First-principles data

According to DFT-r2SCAN, CuAgAl$_2$O$_4$ (space group R-3m) (1 + 1 superlattice) has an E$_{form}$ of -2.28 eV/atom.

According to DFT-PBEsol, Cs3RbSn4Bi2Sb2 (space group Cm) (1 + 1 superlattice) has an E$_{form}$ of -0.32 eV/atom.